{"compound": "Co1 Li2 Mn3 O8", "space_group": "R3m, #160", "method": "PBEsol+U", "calculated band gap [eV]": 0.49}
{"compound": "S4 Sn1 W1", "space_group": "P-6m2, #187", "method": "hybrid DFT (HSE06)", "remark": "doubtful: the step to a band edge, which was taken from another method's bands, may not hold here", "calculated band gap [eV]": 0.33}